1. lone copper adatom at an A step on Cu(111) whose edge has titanium in every second site: transition-state theory on PBEsol (remark: the same calculation in r2SCAN+rVV10 missed its lab check on barriers; the added element's arrangement is assumed; the prefactor is assumed, and may be tenfold off; only a scale, as the barrier is under 3 kT) exchange rate per path for step descent at 400 °C 1.6e+11 s⁻¹
2. Mo monomer at an A step (square microfacet) on Ru(0001): transition-state theory on PBEsol (remark: the same calculation in r2SCAN+rVV10 missed its lab check on barriers; the prefactor is assumed, and may be tenfold off) exchange rate per path for step descent at 25 °C 430000 s⁻¹, exchange rate per path for step descent at 100 °C 1e+07 s⁻¹, exchange rate per path for step descent at 250 °C 3.7e+08 s⁻¹, exchange rate per path for step descent at 400 °C 2.8e+09 s⁻¹
3. lone iridium adatom at an A step on Ir(111) whose edge has copper in every second site: transition-state theory on RPBE with r²SCAN+rVV10's prefactor (remark: the same calculation in r2SCAN+rVV10 missed its lab check on barriers; the added element's arrangement is assumed; the prefactor is assumed, and may be tenfold off) exchange rate per path for step descent at 25 °C 640000 s⁻¹, exchange rate per path for step descent at 100 °C 1.4e+07 s⁻¹, exchange rate per path for step descent at 250 °C 4.7e+08 s⁻¹, exchange rate per path for step descent at 400 °C 3.3e+09 s⁻¹
4. a single Ru adatom at a B step (with a triangular microfacet) of Co(0001): transition-state theory on RPBE (remark: the same calculation in r2SCAN+rVV10 missed its lab check on barriers; the prefactor is assumed, and may be tenfold off; only a scale, as the barrier is under 3 kT) exchange rate per path for step descent at 25 °C 2.4e+11 s⁻¹, exchange rate per path for step descent at 100 °C 3.6e+11 s⁻¹, exchange rate per path for step descent at 250 °C 5.9e+11 s⁻¹, exchange rate per path for step descent at 400 °C 7.7e+11 s⁻¹
5. Ir/Rh(111) (single adatom, B step, triangular microfacet): transition-state theory on RPBE with PBEsol's prefactor (remark: the same calculation in r2SCAN+rVV10 missed its lab check on barriers; the adatom is metastable, as it's lower once it enters or rearranges the surface; the prefactor is assumed, and may be tenfold off) exchange rate per path for step descent at 25 °C 3.4e+10 s⁻¹, exchange rate per path for step descent at 100 °C 7.7e+10 s⁻¹
6. a single Ru adatom at a B step (with a triangular microfacet) of Pt(111): transition-state theory on PBEsol (remark: the same calculation in r2SCAN+rVV10 missed its lab check on barriers; the prefactor is assumed, and may be tenfold off) exchange rate per path for step descent at 25 °C 1.8e+07 s⁻¹, exchange rate per path for step descent at 100 °C 2e+08 s⁻¹, exchange rate per path for step descent at 250 °C 3.1e+09 s⁻¹, exchange rate per path for step descent at 400 °C 1.4e+10 s⁻¹
7. Ti monomer at an A step (square microfacet) on Ni(111): transition-state theory on r²SCAN+rVV10 with RPBE's prefactor (remark: this method missed its lab check on barriers; the prefactor is assumed, and may be tenfold off) exchange rate per path for step descent at 25 °C 1.1e+08 s⁻¹, exchange rate per path for step descent at 100 °C 8.5e+08 s⁻¹, exchange rate per path for step descent at 250 °C 8.7e+09 s⁻¹, exchange rate per path for step descent at 400 °C 3.2e+10 s⁻¹